First-principles data

1. rutile-structured TiO2 with 2 aluminum substituted for titanium and 2 interstitially incorporated lithium per 8 formula units, energetically most favorable arrangement found, no external stress, C2 space group, axes of the rutile parent cell with a ≤ b, single-domain fixed-cell response at 0 K: DFT (PBEsol) (remark: the same calculation in r2SCAN+rVV10 missed its lab check; undoped rutile TiO2 comes out much too soft) static relative permittivity εr (lowest principal value) 19.4, principal static dielectric constant ε2 (ε1 ≤ ε2 ≤ ε3) 40.2, largest principal static dielectric constant 55.4
2. Sc substituting for Al at the 180° domain wall on (21-30) in wurtzite AlN, kinked IDB* (one kink per 2½ cells) advancing by kink motion, -2% biaxial strain in the plane normal to the polar axis, defect charge 0, wall area per defect 81 Å²: LDA on r²SCAN+rVV10 geometries (remark: not checked against measurements) activation energy for the domain wall to step through the defect (easier direction) 1.035 eV, energy barrier for the domain wall to step through the defect in the harder direction 1.049 eV, overall barrier to wall passage through the defect, lower-barrier direction 1.302 eV, overall energy barrier for the domain wall to pass the defect, harder direction 1.318 eV, pristine-wall migration barrier for the same area of wall 1.209 eV
3. elementary step SiIOH* → OH* + SiI* over the Si termination of hexagonal MoSi2(10-11): r²SCAN+rVV10//rev-vdW-DF2 (remark: not checked against measurements) ΔEr (each adsorbed species calculated separately) -0.37 eV
4. atomic H adsorbed on Ir(111) precovered with 2.5 (MeCp) per nm², slab area 1.61 × 10⁻¹⁴ cm² per cell: RPBE//rev-vdW-DF2 (remark: the same calculation in rev-vdW-DF2 missed its lab check on clean surfaces; the clean surface's cell may differ in width) shift in adsorption energy vs. the clean surface (positive if weaker) 0.17 eV
5. In-Zn-O in the amorphous phase (In:Zn at. ratio 2:1), O atom (bonded to 3 In and 1 Zn; 3.30 Å from the defect) at an O vacancy holding one H (charge +1; as H on metal; the missing O was bonded to 3 In and 1 Zn; nearest metals Zn at 2.2 Å, In at 2.2 Å, In at 2.3 Å, In at 2.3 Å and Zn at 3.4 Å): DFT (r2SCAN) (remark: not checked against measurements; a learned potential made the glass; without the cell's charged background, about 0.2 eV higher per unit of positive charge; with the core hole its sign may differ) O 1s binding energy shift in the initial-state approximation, relative to the O mean in the pristine film 0.03 eV, O 1s BE shift (initial state only, same atom, defective minus pristine) -0.17 eV
6. surface-bound NH3 on aluminum-terminated θ-CuAl2(001): rev-vdW-DF2 (remark: this method missed its lab check on binding energies) G_ads (harmonic), 10 Pa, 200 °C 0.23 eV, G_ads (harmonic), 10 Pa, 300 °C 0.45 eV, G_ads (harmonic), 10 Pa, 400 °C 0.66 eV
7. 1T-HfS2 (P-3m1), substitutional Ga on the Hf site: hybrid DFT (HSE06) Ga–S nearest-neighbour bond length for charge +1 2.26 Å, Ga off-site displacement, q = +1 0.88 Å, Ga–S nearest-neighbour bond length for charge -1 2.47 Å, Ga off-site displacement, q = -1 0.01 Å
8. one additional F atom incorporated in an amorphous Ti37Al27C36 matrix, ensemble average over cells, tunneling effects ignored: r²SCAN + harmonic transition-state theory (remark: not checked against measurements; a cell of the glass isn't fully settled; the glass itself settled at a site, which makes this unsure; a site's energy may be too low, if the glass itself settled; a most stable site has a host atom moved to another place, and a lower one may have been missed; for H in metallic glasses such barriers are mostly above the measured ones; a learned potential made the glass; may be off by several orders of magnitude) diffusion coefficient at 25 °C as log₁₀(D/(m²/s)) -33.8, diffusion coefficient at 100 °C as log₁₀(D/(m²/s)) -28.3, diffusion coefficient at 400 °C as log₁₀(D/(m²/s)) -18.7
9. gas-phase EI fragmentation pathway SnCl(OH) + e⁻ → [SnCl]⁺ + OH + 2e⁻: PBE0-D3(BJ)//ωB97X-D3(BJ) (remark: not checked against measurements) 0 K thermochemical threshold energy 11.07 eV
10. one He atom on free-standing monolayer 1H-WS2 with two S vacancies, one in each face and as close as they can be, permeation TS: r²SCAN+rVV10 (remark: bonds of the sheet break open) distance from the midplane of the sheet 0.00 Å, off-center distance from the middle of the defect, parallel to the surface 1.32 Å, AIM atomic charge q(He) -0.14 e, closest He···W contact distance between guest and sheet 1.78 Å, pore expansion (mean in-plane displacement of the nearest atoms away from the guest) 0.32 Å, max. atomic displacement (sheet) 0.38 Å
11. Ga-Zn-O in the amorphous phase (Ga:Zn at. ratio 1:1), Zn atom (bonded to 4 O; 3.66 Å from the defect) at an O vacancy (charge 0; the missing O was bonded to 2 Ga and 1 Zn; nearest metals Zn at 1.6 Å, Ga at 1.6 Å, Ga at 2.7 Å, Zn at 3.7 Å and Ga at 3.7 Å): HSE06 on r²SCAN geometries (remark: such values missed their lab check; a learned potential made the glass) ⁶⁷Zn NQCC (C_Q) 13.3 MHz
12. the gas-phase dissociative electron attachment e⁻ + CoMe(CO) → Co(CO)⁻ + CH3: B2GP-PLYP-D3(BJ)//ωB97X-D3(BJ) (remark: not checked against measurements) 0 K thermochemical threshold energy 2.20 eV
13. fluorine atom bound to the bare copper(110) surface, θ = 0.93 nm⁻²: vdW-DF2 shortest adsorbate–surface F–Cu distance 2.00 Å
14. the reaction SiCl3CH3* → SiCl2CH3* + Cl* on Si-terminated IrSi(011) (axes b < a < c): harmonic transition-state theory on RPBE//rev-vdW-DF2 (remark: further bonds break past the saddle) common logarithm of the rate constant of the back reaction in s⁻¹ per site, at 300 °C and unit coverages -8.2, log10 of the reactive sticking coefficient at 300 °C -17.1
15. TiAl3 (I4/mmm), Cu impurity, chemical potentials bounded by the elemental phases or spontaneous vacancy formation, competing compounds not considered: PBEsol on r²SCAN geometries (remark: the same calculation in r2SCAN missed its lab check; this route is in doubt) Q (V_Al mechanism, equilibrium, Ti-rich, from the most stable site) 3.11 eV, Q (V_Al mechanism, equilibrium, Al-rich, from the most stable site) 3.98 eV
16. amorphous In-Zn oxide (In:Zn = 1:3), O atom (bonded to 3 In and 1 Zn; 3.04 Å from the defect) at an O vacancy holding one H (charge +1; as H on metal; the missing O was bonded to 1 In and 3 Zn; nearest metals Zn at 1.9 Å, Zn at 2.0 Å, In at 2.3 Å, Zn at 2.4 Å and Zn at 3.1 Å): DFT (r2SCAN) (remark: not checked against measurements; a learned potential made the glass; without the cell's charged background, about 0.2 eV higher per unit of positive charge; with the core hole its sign may differ) O 1s binding energy shift in the initial-state approximation, relative to the O mean in the pristine film 0.12 eV, O 1s BE shift (initial state only, same atom, defective minus pristine) 0.07 eV
17. Sn(NMe2)4 adsorbed on bare CoSi2(111), ending in a Si-Co-Si trilayer, coverage 0.91 per nm², reacted: split into SnC6H18N3 (on Co and Si) and C2H6N (on Si), 1 Sn-N bond opened: rev-vdW-DF2 (remark: not checked against measurements; other products may be lower) energy change on reactive adsorption of the gas-phase molecule (negative if exothermic) -4.39 eV
18. [Cr(OH)4(H2O)2]⁻ in aqueous solution, octahedral, S = 3/2: ωB97M-V/SMD//B3LYP-D4 with no outer waters lowest Wiberg index between chromium and a hydroxo ligand 0.46, largest Cr–hydroxide Wiberg bond order 0.54, WBI(Cr–OH₂) 0.20
19. reaction AlH(CH3)2(g) + Si2Cl6(g) → AlH(SiCl3)(CH3)(g) + SiCl3CH3(g): ωB97X-D3(BJ) 298 K reaction entropy at 1 bar 15.0 J/(mol K), vibrational zero-point term in ΔrH 4.4 kJ mol⁻¹
20. L12 Al3Sc, substitutional Y on the Al site: RPBE (remark: not checked against measurements) relaxation volume ΔV_rel 21.4 Å³, biaxial strain coefficient of the defect formation energy ((001) plane, tensile positive), lowest value over all orientations -182 meV/%, max. slope of formation energy vs. (001) in-plane biaxial tensile strain across orientational variants of the defect -169 meV/%, strain derivative of the defect formation energy for uniaxial stress along [100] (tensile strain positive), minimum over defect orientations -75 meV/%, rate of change of the formation energy with uniaxial-stress tensile strain along [100], highest value over orientations -65 meV/%
21. vapor-phase reaction of the amidinate Rh(Me-amd)(CO) with HCl yielding RhH(Me-amd)Cl(CO), Me-amd: N,N'-dimethylacetamidinate: ωB97X-D3(BJ) Hirshfeld charge on Rh in the product 0.40 e
22. gas-phase dissociative ionization e⁻ + Zn(tBu) → Zn + tBu⁺ + 2 e⁻: PBE0-D3(BJ)//ωB97X-D3(BJ) (remark: not checked against measurements) 0 K thermochemical threshold energy 6.97 eV
23. pristine (100) surface of TiN, bis(ethylcyclopentadienyl)ruthenium adsorbed on a full inhibitor layer of N,N-dimethylaniline (bound by PhNMe2 → C8H10N* + ½ H2; 2.2 per nm²), 1.78 nm² supercell, gas pressure 10 Pa: transition-state theory on optB88-vdW//r²SCAN+rVV10 (remark: not checked against measurements; its electronic state is in doubt; with estimated vibrations) log10 of the equilibrium fractional coverage by the intact molecule at 250 °C, ignoring reactions -5.6
24. reaction AlH(CH3CH(CH3)O)* → Al(CH3CH(CH3)O)* + H* on Al-terminated γ-TiAl(110): rev-vdW-DF2 dTS(Al-H), breaking bond 2.27 Å, ν‡ (magnitude of the imaginary frequency, fixed slab) 208 cm⁻¹, total net Bader charge of the adsorbed species in the TS geometry -1.60 e, ZPE correction to Ea,fwd -0.04 eV
25. aqueous cleavage of the Si-N bond of SiF3-NHSiH3 (a cluster model of silicon nitride) by acetic acid, explicit solvation by 3 further H2O, 1 mol dm⁻³ etchant, by an associative mechanism: LC-ωPBE-D3(BJ)/SMD//B3LYP-D4 (remark: this method missed its lab check; ωB97M-V's Si-N barriers are far below those from measured etch rates) Gibbs energy of activation at 25 °C taken as the largest increase from the reactants or any preceding minimum on or off the reaction path 50.1 kJ mol⁻¹, log10 of the pseudo-first-order Eyring rate constant per bond in s⁻¹ at 25 °C and 1 mol/L etchant 4.0
26. Ta(NtBu)(NEt2)3 adsorbed on hydroxylated anatase TiO2(001), with 4.7 terminal OH per nm², undissociated, 0.39 molecules/nm²: r²SCAN+rVV10 (remark: the real surface's reconstruction is left out; at best metastable, as a reacted form is lower in r2SCAN+rVV10) shortest H-bond distance r(H···N), surface O-H donor 1.74 Å, largest change in Ta-N bond length on adsorption 0.041 Å, largest change in C-N bond length on adsorption 0.028 Å
27. Ge-H oxidation in GeH2(SiH3)-H (SiGe model cluster) by CH3COOOH(aq), extra explicit H2O: 3, etchant: 1 mol/L, mechanism: one-step oxidation: ωB97M-V/SMD//B3LYP-D4 (remark: this method missed its lab check) Gibbs free energy of the reactant complex relative to the separated reactants at 25 °C 23.8 kJ mol⁻¹, relative Gibbs energy of the post-reaction complex (25 °C, separated reactants as zero) -335.9 kJ mol⁻¹
28. HfZrO4 (Pc), pair made of an O interstitial and an O interstitial, polar orthorhombic phase, Hf and Zr in alternate (001) planes, charge -1, spin 1/2, about C1 symmetry, nucleus: Hf with 7 O at 2.06 to 2.24 Å, 2.06 Å from the atom with the most spin: r²SCAN on HSE06 geometries (remark: this charge is never the stable one; the isotropic part lacks core polarization) isotropic hyperfine coupling constant of ¹⁷⁷Hf -11.5 MHz, dipolar ¹⁷⁷Hf hyperfine coupling constant T (A∥ = a_iso + 2T) -0.41 MHz
29. gas-phase reaction cyclo[C(CH2CH3)(SiCl3)CHCHCHCH] → cyclo[C(CHCH3)CHCHCHCH] + SiHCl3: transition-state theory on ωB97M(2)//PBE0-D3(BJ) with Lindemann falloff (remark: the same calculation in ωB97M-V missed its lab check on main-group rates) log10 k(T, p) in s⁻¹ for T = 300 °C, p = 100 Pa, bath gas N2 -16.0
30. non-crystalline SiO2 with 4.1 surface OH groups per square nanometer, reaction O-H* + Mo(C6H6)2 → O-Mo(C6H6)(C6H6·H)* at a full inhibitor layer of bis(dimethylamino)dimethylsilane (bound by SiMe2(NMe2)2 + H* → SiC4H12N* + C2H7N; 2.1 per nm²), 1.45 nm² of surface per supercell: r²SCAN+rVV10 (remark: not checked against measurements; a structure isn't fully relaxed; one patch of a glass that a learned potential made; the slab has a lower form) ETS relative to the separated reactants 1.69 eV, ΔE‡ shift of the TS level by the inhibitor (inhibited − uninhibited, best site on each) 1.69 eV, energy of the adsorbed products relative to the separated reactants 0.99 eV
31. In-Ga-O in the amorphous phase (In:Ga at. ratio 3:1), O atom (bonded to 3 In and 1 Ga; 2.91 Å from the defect) (the lower in coupling of 2 such) at an O vacancy holding one H (charge +1; as H on metal; the missing O was bonded to 3 In and 1 Ga; nearest metals In at 2.0 Å, In at 2.2 Å, In at 2.3 Å, Ga at 2.9 Å and In at 3.7 Å): HSE06 on r²SCAN geometries (remark: such values missed their lab check; a learned potential made the glass) ¹⁷O quadrupolar coupling constant C_Q 2.73 MHz
32. InGaZnO4 in a low-density amorphous state at 5.24 g/cm³, Zn atom (bonded to 5 O; 2.97 Å from the defect) at interstitial H (charge -1; as a hydroxyl; nearest metals Ga at 2.6 Å, In at 2.7 Å, In at 2.7 Å, In at 2.9 Å and Zn at 3.0 Å): DFT (r2SCAN) (remark: not checked against measurements; a learned potential made the glass; metals trap two of the electrons, and in HSE06 such forms are almost never as stable as charge +1; includes a lasting rearrangement of the glass; without the cell's charged background, about 0.2 eV higher per unit of positive charge; with the core hole its sign may differ) Zn 1s binding energy shift in the initial-state approximation, relative to the Zn mean in the pristine film -0.27 eV, Zn 1s BE shift (initial state only, same atom, defective minus pristine) 0.06 eV